1. In4PBi2Sb (space group P-4m2): PET-OMAD-S (machine-learned potential) isotropic shear modulus μ (Hill approximation) 17.00 GPa, polycrystalline Young's modulus (Hill) 44.86 GPa, c11 67.32 GPa, c12 22.35 GPa, c13 34.35 GPa, c33 55.61 GPa
2. CdHgBe5S7 (space group R3m): PET-OMAD-S+D3(BJ) (machine-learned potential) isotropic shear modulus μ (Hill approximation) 40.33 GPa, polycrystalline Young's modulus (Hill) 104.0 GPa, c11 129.6 GPa, c12 47.48 GPa, c13 49.50 GPa, c33 199.1 GPa
3. InGa2B2Bi5 (space group R3m): PET-MAD-S 1.6 (machine-learned potential) isotropic shear modulus μ (Hill approximation) 25.23 GPa, polycrystalline Young's modulus (Hill) 63.99 GPa, c11 74.18 GPa, c12 25.38 GPa, c13 29.37 GPa, c33 102.5 GPa
4. Pb2CdSn3Se6 (space group C2/m): GGA-PBEsol isotropic shear modulus μ (Hill approximation) 26.46 GPa, polycrystalline Young's modulus (Hill) 67.97 GPa, polycrystalline Poisson's ratio ν (Hill average) 0.285, polycrystalline P-wave velocity 3.521 km s⁻¹, transverse elastic wave velocity in the polycrystal 1.932 km s⁻¹
5. Ba2ZnO2BrCl (space group Cm): MACE-MPA-0 (machine-learned potential) isotropic shear modulus μ (Hill approximation) 11.93 GPa, polycrystalline Young's modulus (Hill) 31.78 GPa, largest normal-mode wavenumber at the simulation cell's Brillouin-zone center 676.6 cm-1, excess enthalpy over a mechanical mixture of C2/m Ba2ZnO2Cl2 and C2/m Ba2ZnO2Br2 2.095 meV atom⁻¹, polycrystalline Poisson's ratio ν (Hill average) 0.332, polycrystalline P-wave velocity 3.222 km s⁻¹
6. half-Heusler YPtSb: PET-OMAD-S (machine-learned potential) isotropic shear modulus μ (Hill approximation) 52.58 GPa, polycrystalline Young's modulus (Hill) 135.1 GPa, c11 170.1 GPa, c12 71.87 GPa, c44 55.01 GPa, largest normal-mode wavenumber at the simulation cell's Brillouin-zone center 201.2 cm-1
7. Sn5STe4 (space group R-3m): GGA-PBEsol isotropic shear modulus μ (Hill approximation) 28.96 GPa, polycrystalline Young's modulus (Hill) 72.69 GPa, c11 86.98 GPa, c12 24.87 GPa, c13 38.27 GPa, c33 68.29 GPa
8. BaSr3Si8 (space group R32): PET-OMAD-S (machine-learned potential) isotropic shear modulus μ (Hill approximation) 31.38 GPa, polycrystalline Young's modulus (Hill) 79.43 GPa, largest normal-mode wavenumber at the simulation cell's Brillouin-zone center 406.4 cm-1, excess enthalpy over a mechanical mixture of P4332 BaSi2 and P4332 SrSi2 0.178 meV atom⁻¹, polycrystalline Poisson's ratio ν (Hill average) 0.266, polycrystalline P-wave velocity 5.146 km s⁻¹
9. Ba3CaSe4 (space group Pm-3m): PET-OMAD-S (machine-learned potential) isotropic shear modulus μ (Hill approximation) 22.72 GPa, polycrystalline Young's modulus (Hill) 57.41 GPa, largest normal-mode wavenumber at the simulation cell's Brillouin-zone center 136.2 cm-1, excess enthalpy over a mechanical mixture of Fm-3m BaSe and Fm-3m CaSe 68.70 meV atom⁻¹, polycrystalline Poisson's ratio ν (Hill average) 0.264, polycrystalline P-wave velocity 3.841 km s⁻¹
10. Al4SiGe3O14 (space group R-3m): MACE-MPA-0 (machine-learned potential) isotropic shear modulus μ (Hill approximation) 65.17 GPa, polycrystalline Young's modulus (Hill) 178.2 GPa, c11 312.3 GPa, c12 129.9 GPa, c13 185.4 GPa, c33 437.2 GPa
11. Cu3In2AlO6 (space group C2/m): PET-OMat-S (machine-learned potential) isotropic shear modulus μ (Hill approximation) 54.09 GPa, polycrystalline Young's modulus (Hill) 143.2 GPa, polycrystalline Poisson's ratio ν (Hill average) 0.324, polycrystalline P-wave velocity 5.938 km s⁻¹, transverse elastic wave velocity in the polycrystal 3.031 km s⁻¹, Debye temperature from elastic constants 432.6 K
12. Ti6AgTe2 (space group P-62m): PET-OMAD-S (machine-learned potential) isotropic shear modulus μ (Hill approximation) 44.51 GPa, polycrystalline Young's modulus (Hill) 119.0 GPa, c11 187.7 GPa, c12 88.85 GPa, c13 101.6 GPa, c33 144.2 GPa
13. Cs2Cu2Cl2IBr (space group Amm2): MACE-MPA-0 (machine-learned potential) isotropic shear modulus μ (Hill approximation) 6.98 GPa, polycrystalline Young's modulus (Hill) 18.15 GPa, largest normal-mode wavenumber at the simulation cell's Brillouin-zone center 213.5 cm-1, excess enthalpy over a mechanical mixture of Cmcm CsCuClBr and Cmcm CsCuClI 2.765 meV atom⁻¹, polycrystalline Poisson's ratio ν (Hill average) 0.300, polycrystalline P-wave velocity 2.429 km s⁻¹
14. Ra2YAsO6 (space group Fm-3m): BEEF-vdW isotropic shear modulus μ (Hill approximation) 81.22 GPa, polycrystalline Young's modulus (Hill) 201.2 GPa, polycrystalline Poisson's ratio ν (Hill average) 0.239, polycrystalline P-wave velocity 5.445 km s⁻¹, transverse elastic wave velocity in the polycrystal 3.190 km s⁻¹
15. ScTiPt2 (space group P4/mmm): PET-OMat-S (machine-learned potential) (remark: doubtful: the cell is unstable against strain in DFT) isotropic shear modulus μ (Hill approximation) 31.43 GPa, polycrystalline Young's modulus (Hill) 87.83 GPa, c11 157.5 GPa, c12 133.3 GPa, c13 129.0 GPa, c33 184.8 GPa
16. Y2W2S9 (space group P-1): GGA-PBEsol isotropic shear modulus μ (Hill approximation) 24.93 GPa, polycrystalline Young's modulus (Hill) 63.86 GPa, polycrystalline Poisson's ratio ν (Hill average) 0.281, polycrystalline P-wave velocity 4.031 km s⁻¹, transverse elastic wave velocity in the polycrystal 2.225 km s⁻¹